Relaxed structures from a DFT study of Pd on Al's site in InAlP2 (P-4m2)

They can include metastable forms and reference structures, such as a clean host or a free molecule. Learned potentials proposed many of the starting structures, and made any amorphous part.

A periodic cell (Al23In24P48Pd, atomic moments summing to 0.6 μB), relaxed in r2SCAN:
96
Lattice="0 8.0328 11.3876 8.0328 -12.0491 0 8.0328 12.0491 0" pbc="T T T"
In 4.026 0.027 0.049
In 4.035 3.989 0.049
In 8.024 -8.064 0.058
In 8.029 12.079 0.052
P 8.021 -6.015 1.546
P 4.026 -2.019 1.546
P 8.033 -2.007 1.531
P 12.049 -2.01 1.53
P 8.085 2.015 1.523
P 11.995 2.012 1.525
P 4.03 6.033 1.543
P 8.035 6.027 1.542
P 12.045 6.029 1.546
P 8.019 10.029 1.54
P 7.915 -10.045 1.673
P 4.13 2.01 1.664
Pd 2.004 2.015 2.641
Al 6.014 -6.021 2.849
Al 10.042 -6.002 2.817
Al 6.034 -2.009 2.844
Al 10.04 -2.005 2.828
Al 6.033 6.03 2.848
Al 10.037 6.024 2.842
Al 6.013 10.04 2.842
Al 10.037 10.025 2.818
Al 6.136 2.013 2.858
Al 10.038 2.009 2.852
Al 13.94 2.007 2.865
P 2.007 0.036 4.009
P 2.013 3.987 4.012
P 6.03 -4.013 4.145
P 10.045 -4.007 4.136
P 6.059 -0.003 4.14
P 10.046 -0.007 4.14
P 14.03 -0.008 4.143
P 6.053 4.025 4.146
P 10.042 4.02 4.148
P 14.03 4.021 4.145
P 6.022 8.037 4.145
P 10.039 8.032 4.143
In 3.99 0.025 5.605
In 0.033 4.009 5.614
In 3.989 4.008 5.62
In 8.063 12.069 5.614
In 8.041 -4.013 5.694
In 8.049 -0.013 5.708
In 12.041 -0.015 5.71
In 8.042 4.02 5.715
In 12.04 4.017 5.715
In 4.013 8.04 5.695
In 8.031 8.038 5.692
In 12.05 8.038 5.689
P 8.048 -6.038 7.219
P 4.014 2.009 7.199
P 4 6.015 7.22
P 12.05 6.034 7.249
P 8.037 10.064 7.213
P 12.045 10.07 7.205
P 8.038 14.065 7.199
P 8.042 -2.014 7.258
P 8.041 1.999 7.255
P 12.041 1.997 7.256
P 8.03 6.033 7.25
P 4.007 10.036 7.263
Al 6.018 -1.995 8.528
Al 6.017 2.002 8.525
Al 2.006 6.034 8.545
Al 6.005 6.024 8.528
Al 10.039 6.032 8.539
Al 14.072 6.024 8.527
Al 6.03 10.046 8.531
Al 10.04 10.056 8.511
Al 6.034 14.05 8.521
Al 10.04 14.066 8.503
Al 10.039 -2.016 8.575
Al 10.04 1.988 8.57
P 6.027 -0.002 9.843
P 2.01 4.016 9.819
P 6.018 4.014 9.818
P 10.043 4.017 9.831
P 14.065 4.012 9.815
P 6.013 8.038 9.834
P 10.043 8.046 9.814
P 14.07 8.045 9.831
P 6.025 12.046 9.834
P 10.043 12.063 9.806
P 10.042 -0.02 9.889
P 2.01 8.037 9.881
In 4.016 4.015 11.373
In 8.025 4.017 11.369
In 12.06 4.015 11.369
In 8.037 8.036 11.368
In 12.045 8.035 11.37
In 8.044 12.059 11.371
In 12.036 12.06 11.376
In 8.034 16.062 11.369

A periodic cell (Al23In24P48Pd, charge +2, atomic moments summing to 0.6 μB), relaxed in r2SCAN:
96
Lattice="0 8.0328 11.3876 8.0328 -12.0491 0 8.0328 12.0491 0" pbc="T T T"
In 8.049 -8.035 0.01
In 4.008 -0.001 0.01
In 4.019 4.021 0
P 8.026 -6.03 1.543
P 4.027 -2.009 1.544
P 8.032 -2.013 1.535
P 12.053 -2.014 1.534
P 8.046 2.014 1.536
P 12.037 2.009 1.538
P 4.037 6.024 1.536
P 8.035 6.029 1.542
P 12.052 6.031 1.549
P 8.017 10.042 1.535
P 8.017 -10.05 1.632
P 4.027 2.019 1.631
Al 6.018 -6.017 2.846
Al 10.05 -6 2.788
Al 6.034 -2.014 2.842
Al 10.04 -2.015 2.82
Pd 2.001 2.013 2.809
Al 10.038 2.01 2.844
Al 6.037 6.034 2.844
Al 10.04 6.035 2.832
Al 6.013 10.035 2.841
Al 10.036 10.022 2.79
Al 6.078 2.016 2.869
Al 13.999 2.005 2.874
P 6.031 -4.015 4.141
P 10.047 -4.027 4.132
P 1.997 0.024 4.068
P 6.04 -0.003 4.132
P 10.045 -0.012 4.127
P 14.046 -0.01 4.139
P 2.024 3.997 4.07
P 6.044 4.028 4.144
P 10.047 4.028 4.139
P 14.051 4.022 4.138
P 6.027 8.035 4.14
P 10.041 8.05 4.142
In 4.021 0.022 5.645
In 8.036 -8.048 5.653
In 8.04 -4.013 5.679
In 8.05 0 5.691
In 12.034 -0.003 5.695
In 4.033 4.008 5.666
In 8.051 4.019 5.706
In 12.043 4.012 5.7
In 4.019 8.041 5.678
In 8.031 8.033 5.682
In 12.054 8.031 5.679
In 8.023 12.063 5.663
P 8.048 -6.03 7.219
P 8.037 -2.01 7.234
P 4.017 2.003 7.227
P 8.037 2.001 7.245
P 12.049 2 7.247
P 4.008 6.03 7.225
P 8.032 6.034 7.245
P 12.053 6.028 7.24
P 4.016 10.039 7.241
P 8.04 10.044 7.226
P 12.043 10.056 7.211
P 8.041 14.06 7.227
Al 6.029 -1.995 8.521
Al 10.041 -2.012 8.529
Al 6.034 2.008 8.539
Al 10.042 2.006 8.541
Al 2.009 6.018 8.53
Al 6.015 6.021 8.533
Al 10.042 6.031 8.532
Al 14.066 6.012 8.524
Al 6.023 10.045 8.527
Al 10.042 10.052 8.523
Al 6.023 14.054 8.531
Al 10.043 14.063 8.53
P 6.026 -0.01 9.848
P 10.045 -0.017 9.847
P 2.014 4.021 9.826
P 6.022 4.017 9.826
P 10.042 4.017 9.828
P 14.066 4.011 9.824
P 2.011 8.04 9.843
P 6.017 8.044 9.84
P 10.045 8.041 9.82
P 14.063 8.044 9.825
P 6.031 12.04 9.837
P 10.047 12.055 9.818
In 4.018 4.01 11.371
In 8.032 4.02 11.364
In 12.055 4.023 11.361
In 0.009 8.031 11.386
In 8.041 8.034 11.375
In 12.043 8.034 11.376
In 8.046 12.055 11.377
In 12.038 12.058 11.385
In 8.036 16.056 11.366

A periodic cell (Al11In12P24Pd, charge +2, net moment 1 μB), relaxed in HSE06:
48
Lattice="-4.0164 -8.0328 -5.6938 4.0164 -8.0328 5.6938 -8.0328 4.0164 5.6938" pbc="T T T"
Al -6.124 -6.007 -2.786
P -2.041 -7.974 -1.663
P -2.016 -4.056 -1.673
P -6.045 -8.042 -1.567
P -2.014 -12.033 -1.54
P -6.046 -3.976 -1.542
In -8.024 -8.034 0.021
In -4.046 -8.007 -0.027
In -8.045 -4 0.04
In -4.03 -4.046 -0.026
P -4.014 -10.015 1.519
P -0.038 -10.015 1.517
P -4.011 -6.026 1.528
P -0.005 -6.021 1.533
P -3.983 -2.018 1.493
P -0.027 -2.015 1.51
P -8.005 -6.015 1.554
P -0.059 -14.036 1.656
P -7.977 -1.977 1.671
Pd -10.043 -2.001 2.73
Al -6.011 -10.017 2.848
Al -2.035 -10.011 2.841
Al -10.043 -6.051 2.755
Al -2.016 -6.024 2.842
Al -2.012 -2.02 2.84
Al -6.003 -6.025 2.856
Al -5.913 -2.005 2.895
P -6.007 -4.02 4.147
P -2.011 -4.019 4.127
P -6.001 0.018 4.141
P -6.007 -12.013 4.166
P -6.012 -8.029 4.168
P -2.02 -8.028 4.153
P 2.008 -8.024 4.151
In -8.035 -3.974 5.635
In -8.024 -0.026 5.642
In -8.017 -12.043 5.685
In -8.022 -8.01 5.682
In -4.018 -7.993 5.713
In -0.01 -8.016 5.688
In -3.994 -3.992 5.695
In -0.019 -3.996 5.685
P -3.992 -5.996 7.249
P -0.022 -6.003 7.219
P -4.007 -2 7.258
Al -6.029 -5.974 8.448
Al -6.022 -1.998 8.513
Al -1.995 -5.996 8.563

A periodic cell (Al11In12P24Pd, charge +1), relaxed in HSE06:
48
Lattice="-4.0164 -8.0328 -5.6938 4.0164 -8.0328 5.6938 -8.0328 4.0164 5.6938" pbc="T T T"
In -4.026 -8.005 -5.66
Al -6.191 -6.018 -2.793
P -2.022 -7.939 -1.669
P -2.016 -4.118 -1.679
P -6.051 -8.052 -1.556
P -2.01 -12.033 -1.534
P -6.069 -3.992 -1.528
In -4.02 -8.003 -0.056
In -4.014 -4.068 -0.054
In -0.003 -12.068 0.029
In -8.018 -8.041 0.039
In -8.039 -3.975 0.084
P -4.02 -10.01 1.519
P -0.047 -10.021 1.516
P -4.012 -6.038 1.535
P 0.002 -6.033 1.534
P -3.927 -2.04 1.485
P 0.002 -2.036 1.503
P -7.991 -6.021 1.571
P -0.151 -14.047 1.703
P -7.897 -1.987 1.736
Pd -10.051 -2.013 2.59
Al -2.041 -10.027 2.849
Al -10.03 -6.031 2.776
Al -2.011 -6.034 2.844
Al -1.977 -2.028 2.838
Al -6.008 -10.027 2.873
Al -5.992 -6.039 2.882
Al -5.848 -2.014 2.883
P -2.005 -4.026 4.136
P -6.019 -12.015 4.207
P -6.01 -8.044 4.204
P -2.031 -8.038 4.158
P 2.004 -8.044 4.155
P -5.982 -4.024 4.162
P -5.988 0 4.162
In -8.042 -3.983 5.62
In -8.044 -0.045 5.624
In -0.016 -8.029 5.693
In -3.985 -4.012 5.718
In -0.015 -4.006 5.698
In -4.007 -8.039 5.759
P -0.088 -6.016 7.23
P -4.016 -6.013 7.272
P -4.004 -2.012 7.277
Al -6.052 -6.017 8.474
Al -6.026 -2.009 8.53
Al -2.032 -6.003 8.598

A periodic cell (Al11In12P24Pd, net moment 1 μB), relaxed in HSE06:
48
Lattice="-4.0164 -8.0328 -5.6938 4.0164 -8.0328 5.6938 -8.0328 4.0164 5.6938" pbc="T T T"
In -4.027 -7.988 -5.634
Al -6.175 -6.017 -2.81
P -2.007 -8 -1.702
P -2.02 -4.048 -1.703
P -6.038 -8.048 -1.558
P -1.998 -12.057 -1.537
P -6.065 -3.998 -1.533
In -3.979 -8.019 -0.081
In -3.989 -4.05 -0.076
In -4.019 -12.035 0
In -8.01 -8.042 0.031
In -0.003 -12.074 0.052
In -8.02 -3.968 0.097
P -4.021 -10.008 1.526
P -0.031 -10.01 1.519
P -4.003 -6.039 1.51
P 0.004 -6.028 1.504
P -3.922 -2.035 1.489
P 0.02 -2.039 1.503
P -7.991 -6.032 1.567
P -0.15 -14.041 1.686
P -7.885 -1.996 1.718
Pd -10.045 -2.007 2.604
Al -2.028 -10.029 2.844
Al 1.982 -10.002 2.811
Al -10.025 -6.059 2.805
Al -2.001 -6.032 2.821
Al -1.961 -2.021 2.83
Al -6.004 -10.03 2.885
Al -5.982 -6.042 2.868
Al -5.851 -2.014 2.873
P -1.996 -4.027 4.129
P -6.014 -12.022 4.218
P -6.003 -8.039 4.208
P -2.034 -8.029 4.15
P 2.013 -8.016 4.159
P -5.979 -4.026 4.156
P -5.989 -0.001 4.162
In -8.06 -4.001 5.605
In -8.071 -0.023 5.604
In -0.013 -8.026 5.687
In -3.98 -4.014 5.711
In -3.997 -8.057 5.78
P -0.09 -6.012 7.231
P -4.02 -6.007 7.266
P -3.996 -2.013 7.272
Al -6.03 -2.008 8.525
Al -2.037 -6.002 8.596

A periodic cell (Al11In12P24Pd, charge -1), relaxed in HSE06:
48
Lattice="-4.0164 -8.0328 -5.6938 4.0164 -8.0328 5.6938 -8.0328 4.0164 5.6938" pbc="T T T"
In -4.028 -7.961 -5.585
Pd -2.015 -6.022 -2.854
Al -6.143 -6.012 -2.826
P -2.015 -8.124 -1.74
P -2.033 -3.928 -1.73
P -6.04 -8.048 -1.564
P -1.993 -12.106 -1.521
P -6.082 -4 -1.528
In -3.955 -8.044 -0.109
In -3.977 -4.021 -0.105
In -4.021 -12.041 0.003
In -8.012 -8.043 0.017
In 0 -12.092 0.094
In -8.025 -3.954 0.124
P -4.034 -10.012 1.533
P -0.03 -9.995 1.526
P -3.998 -6.039 1.476
P -0.012 -6.031 1.464
P 0.023 -2.05 1.507
P -3.942 -2.026 1.498
P -7.991 -6.048 1.566
P -0.098 -14.036 1.722
P -7.945 -2.003 1.735
Al -2.031 -10.032 2.846
Al 1.974 -9.924 2.838
Al -10.027 -6.141 2.825
Al -2.004 -6.038 2.8
Al 1.985 -6.025 2.817
Al -5.898 -2.015 2.849
Al -1.964 -2.018 2.818
Al -6.016 -10.036 2.895
Al -5.975 -6.053 2.856
P -5.986 -4.032 4.144
P -1.994 -4.029 4.116
P -6.027 -12.022 4.237
P -6.006 -8.041 4.218
P -2.051 -8.024 4.151
P 2.017 -7.967 4.177
P -5.998 -0.004 4.156
In -8.095 -4.029 5.572
In -8.106 0 5.574
In -0.022 -8.02 5.685
In -3.984 -4.022 5.696
In -4.005 -8.08 5.814
P -0.09 -6.014 7.244
P -4.029 -5.995 7.269
P -4.004 -2.018 7.26
Al -2.047 -5.995 8.603

A periodic cell (Al11In12P24Pd, charge -2, net moment 1 μB), relaxed in HSE06:
48
Lattice="-4.0164 -8.0328 -5.6938 4.0164 -8.0328 5.6938 -8.0328 4.0164 5.6938" pbc="T T T"
In -4.04 -7.961 -5.618
Al -6.08 -6.019 -2.887
Al -1.99 -10.087 -2.82
P -2.015 -3.96 -1.651
P -2.003 -12.092 -1.553
P -1.997 -8.086 -1.65
P -6.017 -8.028 -1.558
P -6.041 -4.025 -1.56
In -3.94 -8.052 -0.075
In -0.055 -8.065 -0.076
In -3.961 -3.997 -0.081
In -0.068 -3.981 -0.081
In -4.009 -12.043 0
In -8.012 -8.025 0.001
In -0.018 -12.1 0.062
In -7.992 -3.955 0.074
P -0.001 -10.031 1.542
P -4 -6.027 1.492
P -0.004 -6.02 1.47
P -3.949 -2.012 1.532
P 0.041 -2.014 1.533
P -0.06 -14.042 1.635
P -4.033 -10.031 1.553
P -8.005 -6.032 1.56
P -7.962 -2.008 1.644
Al -2.008 -10.046 2.842
Al -5.986 -6.041 2.848
Al -1.994 -6.028 2.797
Al 1.985 -6.026 2.813
Pd -10.036 -2.007 2.828
Al -5.952 -2.006 2.813
Al -1.955 -1.999 2.83
Al -6.021 -10.045 2.891
Al 1.987 -9.989 2.88
P -2.023 -8.019 4.127
P 2.01 -7.983 4.149
P -6.002 -4.019 4.137
P -1.995 -4.021 4.124
P -6.024 -12.037 4.215
P -6.012 -8.036 4.193
P -6.011 -0.003 4.153
In -0.009 -8.029 5.684
In -4.001 -4.028 5.691
In -3.988 -8.091 5.77
P -0.079 -6.018 7.239
P -4.005 -2.01 7.244
P -4.035 -6.014 7.255
Al -2.048 -6.005 8.583

A periodic cell (Al11In12P24Pd, charge -3), relaxed in HSE06:
48
Lattice="-4.0164 -8.0328 -5.6938 4.0164 -8.0328 5.6938 -8.0328 4.0164 5.6938" pbc="T T T"
Al -6.008 -6.043 -2.94
Al -1.998 -10.024 -2.784
P -2.025 -12.081 -1.586
P -6.004 -8.027 -1.55
P -1.991 -8.03 -1.599
P -6 -4.063 -1.587
P -2.002 -4.04 -1.601
In -3.941 -3.993 -0.061
In -0.049 -16.003 0.038
In -0.042 -12.134 0.029
In -3.925 -8.066 -0.049
In -0.072 -8.099 -0.035
In -8.027 -8.023 -0.017
In -7.973 -3.962 0.021
In -0.081 -3.962 -0.042
P 0.016 -10.087 1.548
P -8.029 -6.025 1.546
P -4.017 -6.031 1.512
P -0.005 -6.026 1.479
P 0.002 -14.067 1.571
P -4.039 -10.058 1.567
P -8.027 -2.033 1.579
P -3.981 -2.013 1.563
P 0.042 -1.985 1.555
Al -1.993 -10.08 2.833
Al -6.014 -6.044 2.843
Al -1.997 -6.035 2.791
Al 1.976 -6.038 2.81
Pd -10.039 -2.019 2.817
Al -6.033 -2.012 2.779
Al -1.964 -1.995 2.835
Al -6.034 -10.076 2.882
Al 1.988 -10.082 2.91
P -2.007 -8.034 4.096
P 1.988 -8.023 4.109
P -6.036 -4.021 4.134
P -2.01 -4.029 4.128
P -6.043 -0.017 4.149
P -6.035 -12.073 4.189
P -6.028 -8.054 4.16
In -3.989 -8.132 5.724
In -0.007 -8.056 5.677
In -4.03 -4.056 5.685
In 0.006 -4.027 5.69
P -4.047 -6.06 7.237
P -0.059 -6.041 7.232
P -4.015 -2.023 7.225
Al -2.05 -6.033 8.555

A periodic cell (Al11In12P24Pd, charge +3), relaxed in HSE06:
48
Lattice="-4.0164 -8.0328 -5.6938 4.0164 -8.0328 5.6938 -8.0328 4.0164 5.6938" pbc="T T T"
Al -6.071 -6.002 -2.773
P -2.05 -8.002 -1.675
P -2.018 -4.02 -1.681
P -6.039 -8.044 -1.578
P -2.017 -12.042 -1.538
P -6.024 -3.969 -1.543
In -8.026 -8.038 0.015
In -4.065 -8.011 -0.003
In -8.048 -4.027 0.017
In -4.042 -4.037 0.007
P -4.008 -10.023 1.52
P -0.034 -10.023 1.527
P -4.007 -6.027 1.531
P -0.013 -6.019 1.542
P -4.03 -2.007 1.506
P -0.048 -2.003 1.518
P 0.024 -14.03 1.633
P -8.011 -6.02 1.55
P -8.064 -1.985 1.647
Al -10.052 -6.081 2.744
Al -6.01 -10.019 2.833
Al -2.033 -10.005 2.843
Al -6.007 -6.026 2.848
Pd -10.042 -1.999 2.83
Al -2.039 -2.025 2.844
Al -2.021 -6.025 2.854
Al -5.966 -2.012 2.915
P -5.997 -12.02 4.144
P -6.012 -8.029 4.148
P -6.026 -4.029 4.147
P -2.017 -4.018 4.128
P -6.012 0.02 4.131
P -2.016 -8.031 4.161
P 2.01 -8.014 4.158
In -7.997 -12.06 5.661
In -8.011 -7.988 5.657
In -4.031 -7.974 5.694
In -0.007 -8.011 5.693
In -8.029 -3.977 5.657
In -3.998 -3.993 5.691
In -0.021 -3.996 5.682
In -8.013 -0.02 5.661
P 0.032 -6 7.216
P -3.97 -6 7.25
P -4.009 -2.002 7.25
Al -6.014 -5.941 8.436
Al -1.96 -6 8.547
Al -6.02 -1.997 8.505

A periodic cell (Al11In12P24Pd, charge -1, net moment 2 μB), relaxed in HSE06:
48
Lattice="-4.0164 -8.0328 -5.6938 4.0164 -8.0328 5.6938 -8.0328 4.0164 5.6938" pbc="T T T"
Al -6.12 -6.026 -2.861
P -2.015 -12.042 -1.556
P -2.01 -7.98 -1.607
P -2.01 -4.07 -1.613
P -6.041 -4.024 -1.553
P -6.031 -8.032 -1.545
In -0.033 -16.023 0.037
In -0.027 -12.087 0.035
In -4.017 -12.043 0.004
In -8.022 -8.026 0.024
In -3.982 -8.029 -0.039
In -0.032 -8.035 -0.045
In -3.987 -4.025 -0.048
In -0.037 -4.011 -0.045
In -8.005 -3.966 0.058
P -4.027 -10.029 1.549
P -0.015 -10.038 1.533
P -4.017 -6.026 1.532
P 0 -6.022 1.518
P -3.943 -2.021 1.529
P 0.025 -2.009 1.532
P -0.13 -14.055 1.6
P -8.01 -6.017 1.568
P -7.909 -2 1.627
Pd -10.05 -2.011 2.658
Al -2.014 -10.046 2.846
Al -2.004 -6.024 2.825
Al 1.992 -6.024 2.838
Al -5.923 -2.007 2.845
Al -1.964 -2.005 2.845
Al 1.98 -10.061 2.855
Al -6.02 -10.04 2.882
Al -10.031 -6 2.852
Al -6.003 -6.036 2.873
P -2.016 -8.027 4.132
P 1.996 -8.033 4.136
P -2.006 -4.019 4.141
P -6.025 -12.034 4.202
P -6.019 -8.042 4.194
P -6.002 -4.017 4.157
P -6.009 0 4.163
In -3.99 -8.07 5.745
In -0.009 -8.036 5.69
In -4.004 -4.025 5.712
P -0.088 -6.022 7.236
P -4.038 -6.027 7.26
P -4.011 -2.009 7.261
Al -2.049 -6.01 8.583

A periodic cell (Al11In12P24Pd, charge +1, net moment 2 μB), relaxed in HSE06:
48
Lattice="-4.0164 -8.0328 -5.6938 4.0164 -8.0328 5.6938 -8.0328 4.0164 5.6938" pbc="T T T"
In -4.001 -8.016 -5.661
Al -6.096 -6.017 -2.79
Pd -2.011 -6.024 -2.849
P -2.029 -8.07 -1.677
P -2.03 -3.974 -1.671
P -6.038 -8.053 -1.559
P -2.004 -12.071 -1.525
P -6.05 -3.993 -1.529
In 0.016 -12.048 0.025
In -8.023 -8.047 0.017
In -4.017 -8.028 -0.041
In -4.016 -4.034 -0.031
In -8.044 -4.006 0.059
P -4.018 -10.023 1.532
P -0.03 -10.015 1.529
P -4.007 -6.036 1.516
P -0.009 -6.031 1.519
P -3.996 -2.022 1.513
P -0.015 -2.031 1.52
P -8.005 -6.039 1.555
P -0.033 -14.042 1.663
P -8.005 -2.005 1.664
Al -10.039 -6.105 2.785
Al -2.014 -6.035 2.836
Al -2.007 -2.025 2.837
Al -6.014 -10.033 2.864
Al -2.029 -10.026 2.851
Al -5.999 -6.04 2.855
Al -5.948 -2.015 2.889
P -6.007 -4.032 4.148
P -2.005 -4.027 4.13
P -6.015 -12.033 4.181
P -6.01 -8.038 4.179
P -2.03 -8.034 4.161
P 2.014 -8.001 4.171
P -6.011 0.004 4.152
In -8.049 -4.002 5.631
In -8.054 -0.02 5.636
In -4.021 -8.026 5.748
In -0.012 -8.024 5.695
In -3.993 -4.012 5.697
In -0.012 -4.009 5.695
P -0.017 -6.015 7.236
P -4.001 -6.003 7.258
P -4.006 -2.015 7.256
Al -6.034 -5.94 8.487
Al -6.027 -2.007 8.519
Al -2.001 -6.01 8.57

A periodic cell (Al11In12P24Pd, net moment 3 μB), relaxed in HSE06:
48
Lattice="-4.0164 -8.0328 -5.6938 4.0164 -8.0328 5.6938 -8.0328 4.0164 5.6938" pbc="T T T"
Al -6.028 -6.024 -2.843
Pd -2.008 -6.025 -2.844
P -2.014 -8.044 -1.564
P -6.018 -4.016 -1.551
P -2.015 -4.003 -1.568
P -2.013 -12.052 -1.549
P -6.023 -8.034 -1.549
In 0.002 -16.054 0.004
In -4.018 -12.044 0.003
In -8.031 -8.032 0.003
In -4.011 -8.034 -0.003
In -0.013 -8.035 -0.009
In -8.026 -4.007 0.008
In -4.01 -4.016 -0.002
In -0.015 -4.011 -0.01
P -0.006 -10.047 1.544
P -8.03 -6.022 1.546
P -4.018 -6.026 1.542
P 0 -6.023 1.538
P -4.015 -2.009 1.549
P -0.005 -2 1.544
P -0.001 -14.048 1.56
P -4.02 -10.038 1.553
P -8.029 -2.008 1.563
Al -2.01 -10.04 2.849
Al -10.042 -6.032 2.834
Al -6.023 -6.024 2.849
Al -2.008 -6.025 2.839
Al -2.006 -2.008 2.85
Al -6.025 -10.042 2.859
Al -6.02 -2.007 2.858
P -6.022 -8.031 4.15
P -2.009 -8.031 4.142
P 2.005 -8.027 4.149
P -6.029 -4.017 4.149
P -2.007 -4.019 4.142
P -6.021 -12.051 4.155
P -6.029 0.003 4.151
In -8.033 -8.036 5.691
In -4.016 -8.039 5.703
In -0.003 -8.033 5.697
In -4.014 -4.015 5.693
P -4.013 -6.023 7.239
P -0.004 -6.022 7.238
P -4.014 -2.008 7.243
Al -6.025 -6.014 8.528
Al -2.009 -6.024 8.547
Al -6.027 -2.009 8.531

A periodic cell (Al11In12P24Pd, charge +2, net moment 1 μB), relaxed in DD-RSH-CAM:
48
Lattice="-4.0164 -8.0328 -5.6938 4.0164 -8.0328 5.6938 -8.0328 4.0164 5.6938" pbc="T T T"
Al -6.129 -6.006 -2.784
P -2.043 -7.974 -1.676
P -2.017 -4.055 -1.687
P -6.045 -8.043 -1.573
P -2.013 -12.033 -1.546
P -6.047 -3.975 -1.546
In -8.024 -8.033 0.021
In -4.043 -8.006 -0.03
In -8.045 -3.994 0.044
In -4.027 -4.048 -0.03
P -4.014 -10.015 1.525
P -0.04 -10.016 1.522
P -4.012 -6.026 1.534
P -0.004 -6.021 1.54
P -3.98 -2.019 1.497
P -0.028 -2.015 1.513
P -8.004 -6.014 1.559
P -0.066 -14.035 1.668
P -7.971 -1.976 1.685
Pd -10.044 -2.001 2.726
Al -6.01 -10.016 2.849
Al -2.035 -10.011 2.842
Al -10.043 -6.052 2.754
Al -2.016 -6.025 2.842
Al -2.011 -2.021 2.84
Al -6.002 -6.025 2.857
Al -5.907 -2.005 2.897
P -2.021 -8.028 4.147
P 2.01 -8.024 4.146
P -6.007 -4.021 4.142
P -2.011 -4.019 4.12
P -6 0.018 4.135
P -6.006 -12.012 4.161
P -6.011 -8.029 4.163
In -8.039 -3.974 5.632
In -8.028 -0.027 5.638
In -8.016 -12.038 5.688
In -8.021 -8.015 5.685
In -4.019 -7.998 5.716
In -0.01 -8.016 5.687
In -3.993 -3.992 5.695
In -0.019 -3.995 5.684
P -0.025 -6.003 7.223
P -3.992 -5.997 7.255
P -4.006 -2 7.265
Al -6.029 -5.973 8.446
Al -6.022 -1.998 8.513
Al -1.996 -5.996 8.564

A periodic cell (Al11In12P24Pd, charge +1), relaxed in DD-RSH-CAM with forces of up to 0.11 eV/Å left:
48
Lattice="-4.0164 -8.0328 -5.6938 4.0164 -8.0328 5.6938 -8.0328 4.0164 5.6938" pbc="T T T"
In -4.026 -8 -5.657
Al -6.199 -6.018 -2.79
P -2.023 -7.938 -1.68
P -2.017 -4.118 -1.691
P -6.051 -8.053 -1.562
P -2.01 -12.032 -1.54
P -6.071 -3.991 -1.533
In -4.019 -8.002 -0.058
In -4.013 -4.07 -0.057
In -0.003 -12.073 0.032
In -8.018 -8.041 0.039
In -8.039 -3.969 0.088
P -4.02 -10.009 1.524
P -0.049 -10.021 1.52
P -4.013 -6.038 1.54
P 0.002 -6.033 1.54
P -3.923 -2.041 1.488
P 0.003 -2.036 1.506
P -7.99 -6.02 1.576
P -0.158 -14.046 1.717
P -7.89 -1.986 1.751
Pd -10.05 -2.012 2.583
Al -2.041 -10.027 2.85
Al -10.029 -6.031 2.774
Al -2.012 -6.034 2.844
Al -1.975 -2.028 2.839
Al -6.007 -10.027 2.874
Al -5.991 -6.039 2.883
Al -5.84 -2.014 2.885
P 2.006 -8.044 4.149
P -2.005 -4.026 4.13
P -6.018 -12.014 4.203
P -6.009 -8.044 4.2
P -2.033 -8.038 4.152
P -5.981 -4.025 4.157
P -5.987 0 4.157
In -8.044 -3.983 5.618
In -8.046 -0.047 5.621
In -0.016 -8.029 5.691
In -3.984 -4.013 5.718
In -0.015 -4.006 5.698
In -4.006 -8.044 5.762
P -0.093 -6.017 7.235
P -4.017 -6.015 7.277
P -4.003 -2.012 7.284
Al -6.053 -6.017 8.472
Al -6.026 -2.009 8.531
Al -2.034 -6.002 8.6

A periodic cell (Al11In12P24Pd, net moment 1 μB), relaxed in DD-RSH-CAM with forces of up to 0.12 eV/Å left:
48
Lattice="-4.0164 -8.0328 -5.6938 4.0164 -8.0328 5.6938 -8.0328 4.0164 5.6938" pbc="T T T"
In -4.026 -7.986 -5.632
Al -6.183 -6.017 -2.807
P -2.008 -7.996 -1.712
P -2.021 -4.051 -1.713
P -6.038 -8.049 -1.563
P -1.997 -12.057 -1.542
P -6.067 -3.997 -1.537
In -3.977 -8.018 -0.083
In -3.988 -4.051 -0.078
In -4.018 -12.034 0
In -8.009 -8.042 0.032
In -0.003 -12.076 0.054
In -8.021 -3.965 0.1
P -4.021 -10.007 1.531
P -0.032 -10.009 1.524
P -4.003 -6.04 1.515
P 0.004 -6.029 1.509
P -3.917 -2.036 1.492
P 0.021 -2.04 1.507
P -7.99 -6.032 1.573
P -0.159 -14.041 1.696
P -7.876 -1.996 1.728
Pd -10.044 -2.007 2.59
Al -2.029 -10.03 2.844
Al 1.981 -10.002 2.812
Al -10.025 -6.058 2.806
Al -2.002 -6.033 2.821
Al -1.958 -2.022 2.831
Al -6.004 -10.03 2.886
Al -5.982 -6.042 2.869
Al -5.843 -2.015 2.876
P -2.035 -8.029 4.144
P -1.995 -4.027 4.122
P -6.014 -12.021 4.214
P -6.003 -8.039 4.204
P 2.014 -8.016 4.153
P -5.978 -4.027 4.151
P -5.988 0 4.157
In -8.062 -4.001 5.603
In -8.073 -0.024 5.602
In -0.013 -8.026 5.686
In -3.979 -4.014 5.711
In -3.997 -8.059 5.781
P -0.095 -6.012 7.235
P -4.021 -6.007 7.272
P -3.996 -2.014 7.278
Al -6.03 -2.008 8.525
Al -2.04 -6.001 8.598
